First-principles data

Calculations on the reaction HfCpCl3 → C5H4Cl3Hf* + H* (by C-H scission; HfCpCl3 = trichloro(cyclopentadienyl)hafnium) at a full inhibitor layer of acetic acid (bound by AcOH → C2H3O2* + ½ H2; 7.4 per nm²) on bare W(110) (1.48 nm² cell) with rev-vdW-DF2//r2SCAN+rVV10 (remark: not checked against measurements; from a constrained structure, not a true saddle; the inhibitors move aside, over an unknown barrier) yield a transition-state energy (relative to the separated reactants) of 5.02 eV, an activation barrier (from the adsorbed state) of 5.53 eV and a shift of the transition-state energy by the inhibitor (inhibited less uninhibited surface, each at its best site) of 7.47 eV.
Calculations on the reaction Ru(chd)(CO)3 → Ru(chd)(CO)2* + CO* (Ru(chd)(CO)3 = tricarbonyl(1,3-cyclohexadiene)ruthenium) at a full inhibitor layer of acetic acid (bound by AcOH → C2H3O2* + ½ H2; 7.6 per nm²) on clean Ru(0001) (1.57 nm² of surface per supercell) with r2SCAN+rVV10 (remark: not checked against measurements; a surface atom is drawn up, over an unknown barrier; the inhibitors move aside, over an unknown barrier; the top may be a constrained point on the way into the layer) yield a transition-state energy (relative to the separated reactants) of 3.84 eV and a shift of the transition-state energy by the inhibitor (inhibited less uninhibited surface, each at its best site) of 7.90 eV.
With rev-vdW-DF2//r2SCAN+rVV10, we obtain for the reaction Ru(chd)(CO)3 → Ru(chd)(CO)2* + CO (Ru(chd)(CO)3 = tricarbonyl(1,3-cyclohexadiene)ruthenium) at a full inhibitor layer of acetylacetone (enol) (bound by Hacac + NH2* → C5H7O2* + NH3; 3.4 per nm²), less one molecule per cell, on amorphous Si₃N₄ with 4.3×10¹⁴ cm⁻² NH₂ and 4.3×10¹⁴ cm⁻² NH (1.16 nm² of surface per supercell) (remark: not checked against measurements; a lower path may exist; from a constrained structure, not a true saddle; its edge-sharing tetrahedra may be unusually reactive; one patch of a glass that a learned potential made; the slab has a lower form) a transition-state energy (relative to the separated reactants) of 1.79 eV, an activation barrier (from the adsorbed state) of 2.47 eV and a shift of the transition-state energy by the inhibitor (inhibited less uninhibited surface, each at its best site) of 0.90 eV.
With rev-vdW-DF2//r2SCAN+rVV10, we obtain for the reaction Ru(dmbd)(CO)3 → Ru(dmbd)(CO)2* + CO (Ru(dmbd)(CO)3 = tricarbonyl(2,3-dimethylbutadiene)ruthenium) at a full inhibitor layer of trimethoxy(propyl)silane (bound by Si(nPr)(OMe)3 + H* → SiC5H13O2* + CH4O; 2.8 per nm²), less one molecule per cell, on amorphous SiO₂ with 4.1 OH per 100 Å² of surface (1.45 nm² of surface per supercell) (remark: not checked against measurements; from a constrained structure, not a true saddle; one patch of a glass that a learned potential made; the products lie above the transition state; the slab has a lower form) a transition-state energy (relative to the separated reactants) of 1.48 eV.
Calculations on the reaction [C4H9S]* + MoO2Cl2 → Cl* + [C4H9S]MoO2Cl at a full inhibitor layer of butanethiol (bound by BuSH + OH* → C4H9S* + H2O; 5.2 per nm²) on amorphous InGaZnO₄ with 6.9 OH per 100 Å² of surface (1.16 nm² of surface per supercell) with rev-vdW-DF2//r2SCAN+rVV10 (remark: not checked against measurements; one patch of a glass that a learned potential made; the slab has a lower form; the top may be a constrained point on the way into the layer) yield a transition-state energy (relative to the separated reactants) of 0.09 eV.
Calculations on the reaction O-H* + HfCp(NMe2)3 → O-Hf(C5H5)(NMe2)2* + HNMe2 (HfCp(NMe2)3 = (cyclopentadienyl)tris(dimethylamido)hafnium) at a full inhibitor layer of methanethiol (bound by MeSH + OH* → CH3S* + H2O; 3.3 per nm²) on amorphous HfO₂ with 6.7 OH per 100 Å² of surface (1.19 nm² of surface per supercell) with ωB97M-V//r2SCAN+rVV10 (remark: not checked against measurements; a spectator ligand has slipped on or left its metal; one patch of a glass that a learned potential made; the top may be a constrained point on the way into the layer) yield a transition-state energy (relative to the separated reactants) of 0.76 eV, an activation barrier (from the adsorbed state) of 1.93 eV and a shift of the transition-state energy by the inhibitor (inhibited less uninhibited surface, each at its best site) of 2.57 eV.
With optB88-vdW//r2SCAN+rVV10, we obtain for the reaction Hf(NMe2)4 → Hf(NMe2)3* + NMe2* (Hf(NMe2)4 = tetrakis(dimethylamido)hafnium) at a full inhibitor layer of pyridine (bound by pyridine → C5H4N* + ½ H2; 4.7 per nm²), less one molecule per cell, on clean Cu(111) (1.48 nm² of surface per supercell) (remark: not checked against measurements; from a constrained structure, not a true saddle; the inhibitors move aside, over an unknown barrier) a transition-state energy (relative to the separated reactants) of 1.73 eV and an activation barrier (from the adsorbed state) of 2.90 eV.
With r2SCAN on r2SCAN+rVV10 geometries, we obtain for the reaction P=O + NH3 → P(NH2)-OH of one molecule with one P=O bond in Si₂₈B₆P₄O₇₅ model of BPSG with three B and two P for every 14 Si (at one 1.45 Å bond picked for a low transition state, with the attacked P bonded to O at 1.45, O at 1.56, O at 1.57 and O at 1.58 Å, and the double bond's O to P at 1.45 Å, the 1st of 2 such) (remark: barely checked against measurements; the glass is a bond-switching model; probably about 0.2 eV too low, to judge by coupled cluster on molecules) a transition-state energy (relative to the free gas and the empty glass) of 1.18 eV and an activation barrier (from the molecule's lowest state beside the bond) of 1.51 eV.
Calculations on the reaction O-[C3H9Si]* + WCl5 → O-WCl4* + [C3H9Si]Cl at a full inhibitor layer of (dimethylamino)trimethylsilane (bound by SiMe3(NMe2) + H* → SiC3H9* + C2H7N; 2.7 per nm²), less one molecule per cell, on amorphous Al₂O₃ with 7.2 OH per 100 Å² of surface (1.11 nm² of surface per supercell) with rev-vdW-DF2//r2SCAN+rVV10 (remark: not checked against measurements; one patch of a glass that a learned potential made; the slab has a lower form) yield a transition-state energy (relative to the separated reactants) of 0.11 eV, an activation barrier (from the adsorbed state) of 1.47 eV, a reaction energy (from the separated reactants to the adsorbed products) of -1.45 eV and a reaction energy (from the separated reactants to the separated products) of -1.11 eV.
Calculations on the reaction Si-O + H2 → Si-H + H-O of one molecule with one Si-O bond in F-doped silicon oxide (SiOF) with 7 at.% F (amorphous Si₃₆F₈O₆₈ model) (attack on Si bonded to 4 O, cleaving one typical 1.62 Å bond to O that bridges 2 Si at 150°) with PBE0-D3(BJ) on r2SCAN+rVV10 geometries (remark: barely checked against measurements; the glass is a bond-switching model; probably about 0.2 eV too low, to judge by coupled cluster on molecules) yield a transition-state energy (relative to the free gas and the empty glass) of 2.59 eV and an activation barrier (from the molecule's lowest state beside the bond) of 2.74 eV.
With r2SCAN on r2SCAN+rVV10 geometries, we obtain for the reaction Al-O + H2O → Al-OH + H-O of one molecule with one Al-O bond in amorphous-phase MgAl₂O₄ (one bond chosen as representative, 1.78 Å long, coordination 4 O at the attacked Al and 3 Al at the leaving O, angles to the bond at that O 112° and 117°) (remark: barely checked against measurements; a learned potential made the glass; other bonds change too; probably about 0.2 eV too low, to judge by coupled cluster on molecules; the search is unsure in glasses with a metal; the attacked bond doesn't fully break; a higher saddle may lie on the way) a transition-state energy (relative to the free gas and the empty glass) of 1.61 eV.
Calculations on the reaction Si-H + H2S → Si-SH + H2 of one molecule with one Si-H bond in hydrogenated amorphous SiCN with 39 atomic percent hydrogen (simulated as Si₃₆N₂₂C₂₈H₅₄) (at one 1.49 Å bond picked as typical, with the attacked Si bonded to H at 1.49, N at 1.74, N at 1.75 and C at 1.88 Å, and the leaving H to 1 Si) with r2SCAN+rVV10 (remark: barely checked against measurements; the glass is a bond-switching model; probably about 0.2 eV too low, to judge by coupled cluster on molecules) yield a transition-state energy (relative to the free gas and the empty glass) of 1.89 eV and an activation barrier (from the molecule's lowest state beside the bond) of 2.14 eV.
Calculations on the reaction [C2H3O]* + Ru(EtCp)2 → EtCp* + [C2H3O]Ru(EtCp)* (Ru(EtCp)2 = bis(ethylcyclopentadienyl)ruthenium) at a full inhibitor layer of acetic acid (bound by AcOH → C2H3O* + O* + ½ H2; 3.9 per nm²) on clean Mo(110) (1.54 nm² of surface per supercell) with rev-vdW-DF2//r2SCAN+rVV10 (remark: not checked against measurements; an unconfirmed saddle; its electronic state is in doubt) yield a transition-state energy (relative to the separated reactants) of 2.38 eV and an activation barrier (from the adsorbed state) of 3.26 eV.
Calculations on the reaction [C4H12NSi]* + Hf(NMe2)4 → NMe2* + [C4H12NSi]Hf(NMe2)3* (Hf(NMe2)4 = tetrakis(dimethylamido)hafnium) at a full inhibitor layer of bis(dimethylamino)dimethylsilane (bound by SiMe2(NMe2)2 → SiC4H12N* + C2H6N*; 1.1 per nm²) on pristine (100) surface of TiN (1.78 nm² of surface per supercell) with rev-vdW-DF2//r2SCAN+rVV10 (remark: not checked against measurements; a higher saddle may lie on the way; an unconfirmed saddle; other bonds change too) yield a transition-state energy (relative to the separated reactants) of 2.00 eV and an activation barrier (from the adsorbed state) of 2.68 eV.
With rev-vdW-DF2//r2SCAN+rVV10, we obtain for the reaction O-H* + HfCl4 → O-HfCl3* + HCl at a full inhibitor layer of acetylacetone (enol) (bound by Hacac + OH* → C5H7O2* + H2O; 3.1 per nm²) on amorphous Ta₂O₅ with 4.7 OH per 100 Å² of surface (1.27 nm² of surface per supercell) (remark: not checked against measurements; one patch of a glass that a learned potential made; the slab has a lower form) a transition-state energy (relative to the separated reactants) of -0.85 eV, an activation barrier (from the adsorbed state) of 0.66 eV, a shift of the transition-state energy by the inhibitor (inhibited less uninhibited surface, each at its best site) of 0.29 eV, a reaction energy (from the separated reactants to the adsorbed products) of -1.54 eV and a reaction energy (from the separated reactants to the separated products) of -1.18 eV.
Calculations on the reaction C2H3O2* + H2O → AcOH + OH* at a full inhibitor layer of acetic acid (bound by AcOH + OH* → C2H3O2* + H2O; 3.4 per nm²) on amorphous WO3 with 4.1 OH per nm² (a model of tungsten's native oxide) (1.46 nm² cell) with rev-vdW-DF2//r2SCAN+rVV10 (remark: r2SCAN+rVV10 missed its lab check on layers' densities and losses; a higher saddle may lie on the way; one patch of a glass that a learned potential made) yield a transition-state energy (relative to the separated reactants) of 0.95 eV.
With r2SCAN+rVV10, we obtain for the reaction Si-H + H2S → Si-SH + H2 of one molecule with one Si-H bond in amorphous hydrogenated silicon nitride (SiN:H) with 20 atomic percent hydrogen (simulation cell Si₄₄N₆₂H₂₆) (single representative site, d(Si–H) = 1.48 Å, attacked Si coordination: 2 H + 2 N, leaving H coordination: 1 Si) (remark: barely checked against measurements; the glass is a bond-switching model; other bonds change too; probably about 0.2 eV too low, to judge by coupled cluster on molecules) a transition-state energy (relative to the free gas and the empty glass) of 2.03 eV.